Calculated properties

* Zr adatom on the Si-terminated ZrSi(010) surface (CrB structure), unreconstructed, termination with the lowest surface energy: DFT (r2SCAN) (remark: not checked against measurements; uses lower magnetic states in which it wasn't relaxed) Vineyard attempt frequency (along [001]) 0.25 THz, magnitude of the saddle's imaginary frequency (along [001]) 1.2 THz
* reaction Mo((CH3)3CN)2(N(CH3)2)2* → Mo(CH3C(CH2)(CH3)N)((CH3)3CN)(N(CH3)2)2* + H* on Si-terminated Mo3Si(110): harmonic transition-state theory on RPBE//rev-vdW-DF2 log10 of the backward rate constant in s⁻¹ (300 °C, per site at unit coverages) 3.1, log10 of the reaction probability per collision from the gas (300 °C) -26.7
* SiIOC(CH$_{3}$)(CHC(CH$_{3}$)(O))_ad → SiOC(CH$_{3}$)(CHC(CH$_{3}$)(O))_ad + I_ad on RuSi(110) (CsCl prototype, Ru/Si termination): r²SCAN+rVV10//rev-vdW-DF2 (remark: not checked against measurements) reaction energy (each species adsorbed separately) 0.00 eV
* gas-phase dissociative electron attachment e⁻ + Sc(MeCp)2 → Sc(MeCp)⁻ + MeCp: PBE0-D3(BJ)//ωB97X-D3(BJ) (remark: not checked against measurements) thermochemical threshold energy at 0 K 3.79 eV
* [1$\bar{2}$10] symmetric tilt grain boundary with (20$\bar{2}$5) boundary plane in hcp Re: DFT (r2SCAN) (remark: not checked against measurements) work of cleaving the perfect crystal on the boundary's planes 7.04 J/m²
* H-terminated Si(100)-(2×1), one H per surface dimer atom, butanal adsorbed, 1.18 nm² of surface per supercell: rev-vdW-DF2//r²SCAN+rVV10 (remark: not checked against measurements) molecular adsorption energy (negative if bound) -0.33 eV
* single Ga atom on freestanding pristine monolayer 1H-MoSe$_{2}$: r²SCAN+rVV10 (remark: not checked against measurements) barrier to pass through the sheet from where it lands 3.15 eV
* bond scission of adsorbed HCHO that gives HCO* and H* on rhodium (111): r²SCAN+rVV10//rev-vdW-DF2 (remark: not checked against measurements; the slab's lower magnetic state isn't used) reaction energy (each species adsorbed separately) -0.57 eV
* gas-phase reaction CF3CHO → CF3 + HCO: a collision-limit estimate on PBE0-D3(BJ) with Lindemann falloff (remark: not checked against measurements) log10 of an upper bound on the rate constant in s⁻¹ (300 °C, in 100 Pa of N2) -12.6
* SiMe3(OEt) adsorbed on bare Ru(0001), coverage 0.99 per nm², reacted: split into SiC4H11O (on Ru) and CH3 (on Ru), 1 Si-C bond opened: vdW-DF2 (remark: the same calculation in r2SCAN+rVV10 missed its lab check; other products may be lower) reactive adsorption energy from the gas (negative if exothermic) -0.33 eV
* perovskite LaAlO3, (001) film at -3% biaxial strain, space group I4/mcm, pseudocubic axes a ≤ b: r²SCAN+rVV10 (remark: this method missed its lab check; r2SCAN+rVV10 missed a lab check of how strain shifts anatase's soft mode) soft-mode frequency along a 206 cm-1, soft-mode frequency along b 206 cm-1, soft-mode frequency along c 192 cm-1, soft-mode share of the ionic permittivity along a 0.74, soft-mode share of the ionic permittivity along b 0.74, soft-mode share of the ionic permittivity along c 0.78
* gaseous Ca(triaz)2, triaz: 1,3-diisopropyltriazenido: PBE0-D3(BJ) Ca-N distance (centre to ligand) 2.328 Å, intrinsic atomic orbital charge on the central Ca 1.63 e, Bader charge on the central Ca 1.61 e
* a-Si$_{3}$N$_{4}$ with 4.3 NH$_{2}$/nm² and 4.3 NH/nm², reaction [C2H4S2]H* + HfCl4 → [C2H4S2]HfCl3* + HCl at a full inhibitor layer of 1,2-ethanedithiol (bound by ethanedithiol + NH2* → C2H5S2* + NH3; 3.4 per nm²), less one molecule per cell,, 1.16 nm² of surface per supercell: HSE06-D3(BJ)//r²SCAN+rVV10 (remark: not checked against measurements; a lower path may exist; its edge-sharing tetrahedra may be unusually reactive; one patch of a glass that a learned potential made; the reference layer relaxed to a lower form; the slab has a lower form) transition-state energy (relative to the separated reactants) 0.10 eV, activation barrier (from the adsorbed state) 1.65 eV
* an extra O atom in amorphous Ru50Ta50, in one cell, at the highest saddle of the easiest endless path, with nearby atoms Ta 2.01, Ta 2.05, Ru 2.11, Ru 2.29 Å away, without zero-point energy: DFT (r2SCAN) (remark: not checked against measurements; for H in metallic glasses such barriers are mostly above the measured ones; a learned potential made the glass) activation energy of permeation (per atom, from triplet O2 gas) -1.47 eV, activation energy of diffusion 1.92 eV
* boron-doped amorphous silica (4 B per 15 Si, Si$_{30}$B$_{8}$O$_{72}$ supercell), reaction B-O + H2O → B-OH + H-O of one molecule with one B-O bond, single site chosen for a low-energy product: bond length 1.37 Å, B under attack with 3 O neighbors, departing O with 2 B neighbors and a bond angle of 130°: r²SCAN on r²SCAN+rVV10 geometries (remark: the same calculation in r2SCAN+rVV10 missed its lab check on reaction energies; the glass is a bond-switching model) reaction energy (from the free gas and the empty glass, negative if favourable) -0.71 eV
* gaseous SiH3(CF3): PBE0-D3(BJ) dipole moment 2.19 D, HOMO energy -9.66 eV, calculated HOMO-LUMO gap 9.44 eV, zero-point energy 101.7 kJ/mol, standard entropy at 298 K 313 J/(mol K), harmonic wavenumber of the strongest infrared band 1129 cm-1